Computed values

[CCSD(T)//ωB97X-D3(BJ)] dissociative electron attachment to gas-phase OsCl₃ yielding Cl⁻ and OsCl₂ (remark: not checked against measurements): Eth (thermochemical, 0 K) = -0.55 eV